- a-InGaZnO (In:Ga:Zn = 1:2:1), O atom (bonded to 1 In and 2 Ga; 3.09 Å from the defect) at an O vacancy holding two H (charge +2; as one H on metal and a hydroxyl; the missing O was bonded to 1 In, 2 Ga and 1 Zn; nearest metals Zn at 1.8 Å, In at 2.0 Å, Ga at 2.4 Å, Ga at 2.8 Å and Ga at 3.2 Å): LAK on r2SCAN geometries (remark: such values missed their lab check; a learned potential made the glass; includes a lasting rearrangement of the glass) ¹⁷O quadrupolar coupling constant C_Q 5.20 MHz
- pristine AlN(10-10), surface N atom (bonded to H and 3 Al; level with the adsorbate-free surface's top heavy atom) beside reacted HCOOH (split into CHO2 (on Al) and H (on N)), coverage 1.08 per nm²: PBEsol ΔSCF on r2SCAN+rVV10 geometries (remark: its lab check passed, but had no case like this; other products may be lower) EB(N 1s) (adsorbate-free surface E_vac = 0, calibrated to one experimental line) 403.01 eV, N 1s binding energy shift relative to the substrate peak 1.66 eV
- HfO2(-111) (monoclinic, hydroxylated, 2.3 terminal OH nm⁻² + 2.3 bridging OH nm⁻²), C atom (bonded to 2 H and 2 C) of intact adsorbed (2,4-dimethylpentadienyl)(ethylcyclopentadienyl)ruthenium, coverage 0.76 per nm²: r2SCAN+rVV10 shortest C-H bond distance 1.09 Å, maximum bond distance r_max(C–H) 1.10 Å, d_min(C–C) 1.50 Å, longest C–C bond 1.53 Å, vertical distance above the highest heavy atom of the adsorbate-free surface 2.1 Å
- amorphous Si3N4 with 4.3×10¹⁴ cm⁻² NH2 and 4.3×10¹⁴ cm⁻² NH, reaction Mo(PhEt)2 → Mo(PhEt)* + PhEt (Mo(PhEt)2 = bis(ethylbenzene)molybdenum), 1.16 nm² cell: optB88-vdW//r2SCAN+rVV10 (remark: r2SCAN+rVV10 missed its lab check on barriers; a lower path may exist; a structure isn't fully relaxed; from a constrained structure, not a true saddle; its edge-sharing tetrahedra may be unusually reactive; one patch of a glass that a learned potential made; the slab has a lower form) transition-state energy relative to the separated reactants 0.50 eV
- Cu (Fm-3m, #225), unsupported (111) film with a thickness of 3.1 nm, made, 15 atomic layers: DFT-r2SCAN (remark: this method missed its lab check on elements' work functions) WF 4.83 eV
- diamond cubic Si (Fd-3m, #227), Cu(Si) center, charge -2, spin 1/2, about Cs symmetry, nucleus: Si with 1 Cu at 2.31 Å and 3 Si at 2.34 to 2.37 Å, with the most spin: DD-PBE0 on HSE06 geometries net unpaired spin inside the atomic Voronoi polyhedron 0.206 electrons
- amorphous SiO2 bearing 4.1 OH groups per square nanometer, C atom (in CH3O3S; bonded to 3 H and S) of the adsorbed product of the step OH* + MeSO3H → O3SMe* + H2O, coverage 0.69 per nm²: PBEsol ΔSCF on r2SCAN+rVV10 geometries (remark: its lab check passed, but had no case like this; one small patch, and a learned potential made the glass; the surface is metastable, as it has a lower form; the product may have lower forms) EB(C 1s) (adsorbate-free surface E_vac = 0, calibrated to one experimental line) 292.01 eV
- L21 ScPd2Ga, r2SCAN structure: PBEsol + Boltzmann transport with a constant mean free path (remark: the same calculation in r2SCAN missed its lab check; the lattice has imaginary phonons at 295 K in one or more functionals) low-field ordinary Hall constant at 295 K (positive if hole-like) 1.08 ×10⁻¹⁰ m³/C
- pristine TiN(100), MoCl5 adsorbed on a full inhibitor layer of CF3COOH (bound by CF3COOH → C2O2F3* + ½ H2; 5.6 per nm²), less one molecule per cell,, 1.78 nm² cell, gas at 10 Pa: transition-state theory on optB88-vdW//r2SCAN+rVV10 (remark: not checked against measurements; with estimated vibrations) log10 θ_mol,eq (fractional, non-reactive) at 400 °C -9.2
- reaction MeCpH* → (MeCp)* + H* on Al/Sc-terminated Al3Sc(111), MeCpH: 1-methylcyclopentadiene: rev-vdW-DF2 (remark: this method missed its lab check) reaction barrier measured from the adsorbed reactant 0.28 eV, transition-state energy relative to the gas-phase reactant -0.97 eV
- aqueous conversion of [Sc(H2PO4)(H2O)5]²⁺ (octahedral, singlet, ligand bound by 1 phosphoryl O, protonated at phosphoryl O ×2) to [Sc(H2PO4)(H2O)7]²⁺ (dodecahedral, singlet, ligand bound by 1 phosphoryl O, protonated at phosphoryl O ×2), balanced by liquid water; ligand, in any protonation state: phosphate: r2SCAN-D4/SMD//B3LYP-D4 with no outer waters (remark: not checked against measurements) standard free energy change ΔG° at 25 °C 15.4 kJ mol⁻¹
- bare W(110), reaction [C5H14NSi]* + Hf(NEtMe)4 → NEtMe* + [C5H14NSi]Hf(NEtMe)3* (Hf(NEtMe)4 = tetrakis(ethylmethylamido)hafnium) at a full inhibitor layer of (dimethylamino)trimethylsilane (bound by SiMe3(NMe2) → SiC5H14N* + ½ H2; 2.0 per nm²), 1.48 nm² cell: optB88-vdW//r2SCAN+rVV10 (remark: not checked against measurements; from a constrained structure, not a true saddle) transition-state energy relative to the separated reactants 1.55 eV
- InGaZnO4 in a low-density amorphous state at 5.53 g/cm³, O atom (bonded to 1 In and 2 Ga at 1.83 to 2.15 Å), defect-free, quenched sample 2: LAK on r2SCAN geometries (remark: such values missed their lab check; a learned potential made the glass) ¹⁷O quadrupolar coupling constant C_Q 3.95 MHz
- a-Al2O3, one N2 molecule, at one cell's bottleneck, in a ring of 5 Al and 5 O atoms, centred 1.66 Å from the nearest atom of the undisturbed glass, closest contact N to Al 2.02 Å: PBE0-D3(BJ) on r2SCAN+rVV10 geometries (remark: not checked against measurements; a learned potential made the glass; bonds of the glass change; for the intact gas, which may also react with the glass; the gas is partly an ion, which semilocal DFT favours; a lower path may be missing) overall permeation barrier along the optimal minimum-energy path (MEP) through the glass, referenced to the isolated gas species 5.23 eV, diffusion activation energy ED (maximum along the most favourable pathway through the glass, measured from the most stable site) 4.42 eV
- gaseous Mo(allyl)2, name: bis(allyl)molybdenum: binary-encounter-Bethe (BEB) theory on Hartree-Fock orbitals with an ωB97M-V threshold (remark: not checked against measurements; Hartree-Fock's electronic state may differ from DFT's; a ground state's spin is unsure) total electron-impact ionization cross section at 50 eV 20.2 Å², total electron-impact ionization cross section at 70 eV 21.1 Å², total electron-impact ionization cross section at 100 eV 20.3 Å², total electron-impact ionization cross section at 200 eV 15.9 Å², total electron-impact ionization cross section at 500 eV 9.28 Å², total electron-impact ionization cross section at 1000 eV 5.61 Å²
- reaction in which the OH⁻ anion, accompanied by the N(CH3)4⁺ cation, splits the Si–O bond of Si(CH3)3–OSiH3 (a cluster model of a low-permittivity organosilicate) in water, 3 further explicit waters, etchant at 1 mol/L, its parts already together, associative path: ωB97M-V/SMD//B3LYP-D4 (remark: this method missed its lab check) Gibbs free energy of the reactant complex relative to the separated reactants at 25 °C 24.2 kJ mol⁻¹, first transition-state free energy referenced to the reactants at infinite separation (silicon–oxygen bond formation, 25 °C) 68.4 kJ mol⁻¹, free energy of the adduct intermediate relative to the isolated reactants at 25 °C 50.2 kJ mol⁻¹, Gibbs energy of the Si–O cleavage transition state (TS2) at 25 °C measured from the reactants at infinite separation 57.8 kJ mol⁻¹, relative free energy of the product complex (PC) at 25 °C, with the sum of the isolated reactants set to zero -6.3 kJ mol⁻¹
- elementary step cyclo[CCCH2CHCHCCHCH]* + O* -> cyclo[CCCHCHCCHCHCH]* + OH* on the Rh(111) surface: RPBE//rev-vdW-DF2 energy barrier measured from the isolated adsorbed reactants 1.22 eV
- amorphous In-Ga-Zn oxide (In:Ga:Zn = 4:2:3), Zn atom (bonded to 4 O; 2.82 Å from the defect) at an O vacancy holding two H (charge +2; as one H on metal and a hydroxyl; the missing O was bonded to 3 In; nearest metals In at 2.1 Å, In at 2.5 Å, Zn at 2.8 Å, In at 2.9 Å and Zn at 3.4 Å): DFT-r2SCAN (remark: not checked against measurements; a learned potential made the glass; without the cell's charged background, about 0.2 eV higher per unit of positive charge; with the core hole its sign may differ) initial-state Zn 1s core-level shift (CLS) from the mean Zn binding energy in the defect-free film -0.04 eV, initial-state contribution to the Zn 1s binding energy shift, referenced to the same atom with no defect present 0.07 eV
- Mo Σ7 (321)[-111] symmetric tilt GB (bcc) containing P, substituting for Mo 1.8 Å from the boundary plane, one solute atom per 0.93 nm²: DFT-r2SCAN (remark: this method missed its lab check) E_seg relative to a substitutional site in bulk Mo (negative if bound) -1.55 eV
- w-AlN:Sc with Sc at 8.33% of cation sites, (0001) film at -2% biaxial strain, one quasi-random Al44Sc4N48 cell: DFT-r2SCAN (remark: the same calculation in r2SCAN+rVV10 missed its lab check) ordinary component of the high-frequency dielectric tensor, E ⊥ c 4.34, ε∞,∥ 4.57
- O at the coincidence interface of Mo(110) with Si-terminated 3C-SiC(111), one solute atom per 0.84 nm², matched at 6:5 surface cells, rotated by 19.5°, SiC strained by 2.3% and 0.2%: DFT-r2SCAN (remark: this method missed its lab check; an idealized interface, with no sites tried inside the SiC; includes a transfer of charge that parted faces wouldn't have) free-surface minus interface segregation energy per solute atom (Rice-Wang, negative = embrittling), with the solute on the SiC fracture surface -1.23 eV, solute effect on work of separation, ΔW_sep per unit area, solute on the SiC cleavage surface -0.23 J/m^2
- polar orthorhombic (Pca21) HfO2 with Al on 6.25% of the cation sites and F on 3.12% of the anion sites, stress-free, one quasi-random Hf30Al2O62F2 cell: r2SCAN+rVV10 ECN of F 2.3, mean F bond length 2.136 Å
- bare Au(111), ordered monolayer of the thiol C4H10S (R-SH → RS* + ½ H2, R = butyl): rev-vdW-DF2 (remark: not checked against measurements; without the metal adatoms that real thiolates bind; without the herringbone reconstruction; a small difference, which magnifies errors) reaction energy per additional molecule as coverage goes from 3.92 to 4.58 nm⁻² (negative if favourable) -0.8 eV, reaction energy per additional molecule as coverage goes from 4.58 to 5.49 nm⁻² (negative if favourable) 0.1 eV
- Sc-Al compound ScAl (Pm-3m, #221), Al(i) center, Al-Al dumbbell on Al's site, oriented about ⟨1-10⟩: DFT-r2SCAN Ω_rel (supercell size: 108 sites) 34.3 Å3, Bader charge on the interstitial Al atom -1.17 e
- the gas-phase dissociative ionization e⁻ + Ir(iPr-amd) → Ir + iPr-amd⁺ (rearranged) + 2 e⁻, iPr-amd: N,N'-diisopropylacetamidinato: ωB97M-V//ωB97X-D3(BJ) (remark: not checked against measurements; includes a large, rough spin-orbit shift) thermochemical threshold Eth(0 K) 8.60 eV
- a shorted capacitor of wurtzite Al0.67Sc0.33N (0001) between Ti-ended TiN(111) electrodes, 8 cation planes thick, ordered alloy with zigzag chains of the rarer cation, rock-salt TiN strained to fit the film, single domain, with 1/3 N added for each outermost cation at its top interface, polarized toward the top interface, planes counted from the interface that the polarization points away from: r2SCAN+rVV10 (remark: not checked against measurements; the electrode is strained by up to 5.6%) electronic density of states D(EF) in cation layer 1 0.061 per eV per cation, electronic density of states D(EF) in cation layer 2 0.0070 per eV per cation, electronic density of states D(EF) in cation layer 3 0.00079 per eV per cation, electronic density of states D(EF) in cation layer 4 0.00011 per eV per cation, electronic density of states D(EF) in cation layer 5 0.00014 per eV per cation, electronic density of states D(EF) in cation layer 6 0.00085 per eV per cation
- Al (Fm-3m, #225), pair of substitutional titanium (replacing aluminum) and interstitial boron atoms, 108-site supercell: DFT-r2SCAN Ti–B separation in the most stable configuration found 2.18 Å
- pair of neutral N and Cr atoms in vacuum, lowest electronic state found, spin-unrestricted: scalar-relativistic r2SCAN mean-square total spin ⟨S²⟩ at a distance of 0.8 Å 3.75, mean-square total spin ⟨S²⟩ at a distance of 0.9 Å 3.75, mean-square total spin ⟨S²⟩ at a distance of 1 Å 3.76, mean-square total spin ⟨S²⟩ at a distance of 1.1 Å 3.76, mean-square total spin ⟨S²⟩ at a distance of 1.2 Å 3.77, mean-square total spin ⟨S²⟩ at a distance of 1.3 Å 3.79
- Mo native oxide, modeled as a-MoO3 with 4.1 OH/nm², MoOCl4 adsorbed, 1.46 nm² cell, gas at 10 Pa: transition-state theory on rev-vdW-DF2//r2SCAN+rVV10 (remark: not checked against measurements; one patch of a glass that a learned potential made) log10 θ_mol,eq (fractional, non-reactive) at 250 °C -6.5
- bare rutile-phase TiO2 (110) substrate, Si atom (in C3H9Si; bonded to 3 C, and to O of the surface) of the adsorbed product of the step SiMe3(NMe2) → SiMe3* + NMe2*, coverage 0.87 per nm²: r2SCAN+rVV10 (remark: the product may have lower forms) shortest Si-C bond distance 1.86 Å, maximum bond distance r_max(Si–C) 1.87 Å, Si–O bond length to the surface 1.69 Å, vertical distance above the highest heavy atom of the adsorbate-free surface 1.7 Å
- O interstitial near the interfaces of ZrO2 on SiO2 on Si(001), 3.2 Å into the amorphous ZrO2 from interface 3, the second interface of SiO2 with ZrO2, bonded to 3 Zr at charge -2: TASK (remark: one site in one model; shallow levels aren't counted) most stable charge state over the full Si bandgap -2 e
- NH2OH(aq) + Zn(OH)(OZn(OH)(H2O)2)(H2O)2(aq) → Zn(OH)(ONH2)(H2O)2(aq) + Zn(OH)2(H2O)2(aq), undissociated molecules at 1 mol/L in pure water, no explicit solvent: LC-ωPBE-D3(BJ)/SMD//B3LYP-D4 (remark: checked against only a few measurements) Gibbs free energy of reaction at 25 °C 48.9 kJ mol⁻¹